DFT results

When the rubidium lithium ruthenium fluoride RbLiRuF₆ (P312) is calculated with r2SCAN+rVV10, the maximum spin magnetic moment on a single atom is 1.346 Bohr magnetons.

When Hf2SeTe3 (P-3m1) is calculated with MACE-MPA-0+D3(BJ) (machine-learned potential), the E_form is -0.95 eV atom⁻¹.